Calculated properties

Compound & System & Theory & Remark & Br 3d5/2 BE (vs. E$_{F}$, one-point calibration to experiment) [eV] \\
\hline
Ru(0001), with a quarter layer of O in hcp hollows (2×2) & Br atom (bonded to 3 Ru of the surface) of reacted TiBr4 (split into Br3Ti (on O and Ru) and Br (on Ru)), coverage 0.99 per nm² & RPBE ΔSCF on r2SCAN+rVV10 geometries & its lab check passed, but had no case like this; other products may be lower & 69.25 \\